First-principles data

We ran PET-MAD-S 1.6 (machine-learned potential) on RuHf4 (space group No. 87) and found that its bulk modulus is 109 GPa. We ran PET-OMat-S+D3(BJ) (machine-learned potential) on CaKI2Br (space group No. 63) and found that its bulk modulus is 19 GPa. We ran PET-MAD-S 1.6 (machine-learned potential) on CuZnAu2Sc2 (space group No. 139) and found that its bulk modulus is 105 GPa. We ran optPBE-vdW on Ga2Ag2CaSr (space group No. 164) and found that its bulk modulus is 43 GPa. We ran DFT (PBEsol) on Pb2RbCsI6 (space group No. 31) and found that its bulk modulus is 13 GPa. We ran PET-OMat-S (machine-learned potential) on Li4MgN2 (space group R-3m) and found that its bulk modulus is 62 GPa. We ran DFT (PBEsol) on TiVTaC3 (space group Imm2) and found that its bulk modulus is 308 GPa. We ran DFT (PBEsol) on TiTaN2 (space group No. 157) and found that its bulk modulus is 282 GPa. We ran DFT-LDA on MgY3N (space group Pm-3m) and found that its bulk modulus is 83 GPa. We ran PET-OMat-S (machine-learned potential) on Na2SrPbBr6 (space group R3) and found that its bulk modulus is 18 GPa. We ran DFT (PBEsol) on AlInS3 (space group No. 161) and found that its bulk modulus is 88 GPa. When Pt3LaP (space group No. 99) is calculated with hybrid DFT (HSE06), the bulk modulus is 168 GPa. When Zn2Mg2S3Te (space group No. 65) is calculated with DFT (PBEsol), the bulk modulus is 76 GPa. We ran HSEsol on SrCaSe4 (space group P2/c) and found that its bulk modulus is 42 GPa. When NiIrTa (space group No. 44) is calculated with DFT (PBEsol), the bulk modulus is 273 GPa. When AuY3Mg3Si2 (space group No. 189) is calculated with PET-OMat-S (machine-learned potential), the bulk modulus is 74 GPa.